Calculated properties

Within PBE+D3(BJ), tetragonal tungsten triselenide (WSe3) [P4/ncc] (under biaxial strain of -1.5% in the (001) plane) is found to have a hole effective mass (harmonic mean over directions) of 0.625 m_e, an elastic strain energy of 5.412 meV/atom and a mean biaxial stress (tension positive) of -2.059 GPa.
Within r2SCAN, FeSbI [Pmn21] is found to have a hole effective mass (harmonic mean over directions) of 0.818 m_e, a shear modulus (VRH average) of 56.32 GPa, a VRH Young's modulus of 133.5 GPa, an isotropic Poisson ratio (VRH) of 0.185 and an aggregate compressional wave velocity V_P of 4.390 km/s.